Relaxed structures from a DFT study of a vacancy of Mo next to interstitial H in MoS2 (P63/mmc); 2H polytype, at the measured lattice

They can include metastable forms, forms that only their symmetry keeps from distorting, and reference structures, such as a clean host or a free molecule. Many lattices were held, and may come from another functional. Learned potentials proposed many of the starting structures, and made any amorphous part.

A supercell with the defect (1 H, 23 Mo and 48 S atoms, charge -3), relaxed in r2SCAN:
72
Lattice="0 10.9777 0 9.507 -5.4889 0 -3.169 0 -12.324" pbc="T T T"
S 3.214 -1.852 -10.816
S 6.382 -1.858 -10.808
S -1.674 0.872 -10.809
S 1.672 0.869 -10.813
S 4.796 0.886 -10.815
S 3.121 3.63 -10.808
S 6.288 3.638 -10.814
S -1.573 6.437 -10.813
S 1.565 6.438 -10.812
S 4.705 6.375 -10.813
S -0.003 9.228 -10.783
S -0.001 3.597 -10.647
Mo 6.298 -3.704 -9.271
Mo 1.666 -0.902 -9.262
Mo 4.793 -0.943 -9.259
Mo 3.205 1.784 -9.271
Mo 6.344 1.823 -9.255
Mo 4.707 4.546 -9.258
Mo -1.59 4.622 -9.261
Mo 1.583 4.621 -9.262
Mo 3.154 7.313 -9.255
Mo -0.005 7.364 -9.255
Mo -1.671 10.077 -9.26
S -1.646 0.888 -7.758
S 1.644 0.888 -7.758
S 6.375 -1.864 -7.716
S 3.213 -1.847 -7.7
S 4.783 0.888 -7.703
S -0.003 3.638 -7.704
S 3.128 3.623 -7.717
S 6.29 3.642 -7.7
S -1.58 6.44 -7.701
S 1.572 6.441 -7.703
S 4.718 6.378 -7.705
S -0.002 9.228 -7.728
H -0.002 4.535 -6.69
S 6.338 -3.65 -4.629
S 1.588 -0.899 -4.635
S 4.755 -0.903 -4.629
S 7.921 -0.9 -4.612
S 0.003 1.843 -4.627
S 3.171 1.839 -4.632
S 6.341 1.842 -4.625
S 1.593 4.587 -4.613
S 4.755 4.584 -4.628
S 7.921 4.588 -4.632
S 0.002 7.332 -4.625
S 3.169 7.33 -4.623
Mo 7.926 -4.563 -3.073
Mo 3.17 -1.813 -3.073
Mo 6.335 -1.819 -3.067
Mo 1.587 0.925 -3.071
Mo 4.757 0.926 -3.07
Mo 7.922 0.932 -3.064
Mo 0.007 3.67 -3.062
Mo 3.176 3.668 -3.066
Mo 6.339 3.67 -3.069
Mo 1.587 6.417 -3.063
Mo 4.755 6.413 -3.069
Mo 0.004 9.165 -3.073
S 6.34 -3.65 -1.515
S 1.585 -0.899 -1.511
S 4.754 -0.899 -1.508
S 7.923 -0.903 -1.509
S 0.004 1.835 -1.509
S 3.171 1.837 -1.51
S 6.336 1.839 -1.505
S 1.595 4.584 -1.503
S 4.753 4.584 -1.506
S 7.925 4.586 -1.513
S 0.002 7.337 -1.513
S 3.172 7.335 -1.511

A supercell with the defect (1 H, 23 Mo and 48 S atoms, charge -3), relaxed in HSE06:
72
Lattice="0 10.9777 0 9.507 -5.4889 0 -3.169 0 -12.324" pbc="T T T"
S 3.221 -1.855 -10.802
S 6.38 -1.857 -10.796
S -1.695 0.865 -10.793
S 1.692 0.863 -10.796
S 4.803 0.885 -10.801
S 3.123 3.631 -10.795
S 6.282 3.634 -10.801
S -1.571 6.442 -10.799
S 1.565 6.443 -10.799
S 4.699 6.375 -10.8
S -0.002 9.239 -10.765
S -0.002 3.612 -10.641
Mo 6.284 -3.699 -9.272
Mo 1.68 -0.902 -9.262
Mo 4.796 -0.943 -9.261
Mo 3.218 1.789 -9.272
Mo 6.346 1.824 -9.257
Mo 4.705 4.546 -9.26
Mo -1.595 4.626 -9.264
Mo 1.588 4.625 -9.265
Mo 3.153 7.313 -9.257
Mo -0.004 7.37 -9.258
Mo -1.685 10.077 -9.261
S -1.668 0.88 -7.772
S 1.665 0.879 -7.772
S 3.22 -1.851 -7.717
S 6.374 -1.862 -7.734
S 4.791 0.888 -7.721
S -0.003 3.642 -7.74
S 3.128 3.626 -7.734
S 6.283 3.638 -7.717
S -1.576 6.444 -7.721
S 1.569 6.444 -7.722
S 4.711 6.377 -7.721
S -0.002 9.237 -7.749
H -0.002 4.516 -6.71
S 6.338 -3.649 -4.61
S 1.588 -0.899 -4.614
S 4.755 -0.903 -4.609
S 7.921 -0.901 -4.595
S 0.003 1.843 -4.608
S 3.171 1.84 -4.61
S 6.34 1.842 -4.605
S 1.592 4.587 -4.595
S 4.755 4.584 -4.607
S 7.921 4.588 -4.612
S 0.001 7.332 -4.605
S 3.169 7.33 -4.605
Mo 7.925 -4.563 -3.07
Mo 3.17 -1.814 -3.07
Mo 6.336 -1.819 -3.065
Mo 1.587 0.925 -3.068
Mo 4.756 0.926 -3.066
Mo 7.923 0.931 -3.062
Mo 0.005 3.669 -3.06
Mo 3.175 3.668 -3.063
Mo 6.34 3.671 -3.066
Mo 1.587 6.417 -3.061
Mo 4.755 6.414 -3.066
Mo 0.003 9.165 -3.07
S 6.34 -3.65 -1.528
S 1.585 -0.9 -1.524
S 4.754 -0.901 -1.522
S 7.922 -0.903 -1.523
S 0.003 1.836 -1.523
S 3.171 1.837 -1.522
S 6.336 1.84 -1.52
S 1.593 4.584 -1.518
S 4.753 4.585 -1.521
S 7.925 4.587 -1.527
S 0.002 7.336 -1.526
S 3.172 7.335 -1.525

A supercell with the defect (1 H, 23 Mo and 48 S atoms, charge -3), relaxed in PBEsol:
72
Lattice="0 10.9777 0 9.507 -5.4889 0 -3.169 0 -12.324" pbc="T T T"
S 3.215 -1.856 -10.823
S 6.382 -1.863 -10.812
S -1.682 0.866 -10.818
S 1.677 0.863 -10.821
S 4.798 0.879 -10.822
S 3.119 3.624 -10.811
S 6.285 3.633 -10.821
S -1.574 6.436 -10.818
S 1.563 6.437 -10.817
S 4.701 6.369 -10.819
S -0.003 9.221 -10.788
S -0.002 3.573 -10.624
Mo 6.289 -3.711 -9.28
Mo 1.665 -0.914 -9.271
Mo 4.794 -0.948 -9.268
Mo 3.212 1.777 -9.279
Mo 6.343 1.819 -9.263
Mo 4.705 4.541 -9.267
Mo -1.594 4.626 -9.265
Mo 1.584 4.625 -9.266
Mo 3.151 7.31 -9.263
Mo -0.006 7.361 -9.262
Mo -1.672 10.065 -9.27
S -1.65 0.885 -7.776
S 1.647 0.883 -7.773
S 3.214 -1.851 -7.711
S 6.373 -1.872 -7.728
S 4.784 0.881 -7.714
S -0.004 3.64 -7.729
S 3.127 3.616 -7.729
S 6.287 3.638 -7.711
S -1.581 6.44 -7.71
S 1.571 6.442 -7.711
S 4.715 6.372 -7.716
S -0.003 9.224 -7.741
H -0.003 4.531 -6.678
S 6.341 -3.646 -4.618
S 1.59 -0.895 -4.624
S 4.756 -0.9 -4.619
S 7.924 -0.896 -4.603
S 0.004 1.846 -4.614
S 3.171 1.842 -4.624
S 6.342 1.846 -4.615
S 1.591 4.592 -4.606
S 4.757 4.588 -4.619
S 7.921 4.592 -4.62
S 0.002 7.337 -4.614
S 3.17 7.334 -4.613
Mo 7.928 -4.56 -3.064
Mo 3.171 -1.809 -3.066
Mo 6.337 -1.814 -3.06
Mo 1.589 0.928 -3.064
Mo 4.758 0.93 -3.064
Mo 7.923 0.936 -3.057
Mo 0.009 3.674 -3.055
Mo 3.177 3.672 -3.062
Mo 6.34 3.673 -3.061
Mo 1.588 6.421 -3.056
Mo 4.756 6.417 -3.062
Mo 0.005 9.17 -3.064
S 6.341 -3.645 -1.51
S 1.586 -0.894 -1.503
S 4.756 -0.893 -1.503
S 7.924 -0.899 -1.504
S 0.007 1.838 -1.502
S 3.173 1.841 -1.508
S 6.335 1.841 -1.499
S 1.597 4.587 -1.5
S 4.752 4.588 -1.504
S 7.926 4.59 -1.507
S 0.003 7.341 -1.507
S 3.173 7.339 -1.506

A supercell with the defect (1 H, 23 Mo and 48 S atoms, charge -3), relaxed in RPBE:
72
Lattice="0 10.9777 0 9.507 -5.4889 0 -3.169 0 -12.324" pbc="T T T"
S 3.211 -1.852 -10.829
S 6.379 -1.859 -10.823
S -1.667 0.875 -10.817
S 1.664 0.872 -10.821
S 4.793 0.884 -10.829
S 3.124 3.629 -10.822
S 6.291 3.638 -10.827
S -1.573 6.434 -10.827
S 1.565 6.435 -10.827
S 4.707 6.374 -10.826
S -0.003 9.222 -10.796
S -0.001 3.582 -10.657
Mo 6.297 -3.703 -9.271
Mo 1.662 -0.906 -9.261
Mo 4.791 -0.944 -9.259
Mo 3.206 1.785 -9.27
Mo 6.344 1.82 -9.255
Mo 4.709 4.545 -9.258
Mo -1.592 4.619 -9.263
Mo 1.585 4.617 -9.264
Mo 3.153 7.311 -9.255
Mo -0.005 7.359 -9.255
Mo -1.666 10.073 -9.259
S 6.373 -1.865 -7.703
S 3.211 -1.848 -7.686
S -1.641 0.891 -7.749
S 1.639 0.89 -7.748
S 4.781 0.887 -7.69
S -0.003 3.617 -7.71
S 3.13 3.622 -7.703
S 6.292 3.641 -7.686
S -1.58 6.435 -7.688
S 1.572 6.436 -7.69
S 4.72 6.377 -7.691
S -0.002 9.222 -7.713
H -0.002 4.514 -6.684
S 6.339 -3.648 -4.642
S 1.589 -0.896 -4.649
S 4.755 -0.901 -4.643
S 7.921 -0.897 -4.624
S 0.003 1.845 -4.64
S 3.17 1.841 -4.647
S 6.341 1.845 -4.639
S 1.593 4.59 -4.626
S 4.755 4.586 -4.641
S 7.92 4.591 -4.646
S 0.002 7.335 -4.638
S 3.168 7.332 -4.636
Mo 7.926 -4.561 -3.073
Mo 3.17 -1.81 -3.073
Mo 6.335 -1.816 -3.066
Mo 1.588 0.927 -3.072
Mo 4.757 0.929 -3.071
Mo 7.922 0.935 -3.064
Mo 0.008 3.672 -3.062
Mo 3.176 3.67 -3.067
Mo 6.339 3.672 -3.069
Mo 1.587 6.419 -3.062
Mo 4.755 6.415 -3.068
Mo 0.004 9.169 -3.073
S 6.34 -3.648 -1.502
S 1.585 -0.895 -1.496
S 4.754 -0.895 -1.494
S 7.922 -0.901 -1.495
S 0.005 1.836 -1.495
S 3.171 1.839 -1.497
S 6.334 1.84 -1.491
S 1.597 4.586 -1.489
S 4.752 4.586 -1.493
S 7.925 4.589 -1.5
S 0.002 7.34 -1.499
S 3.172 7.338 -1.498
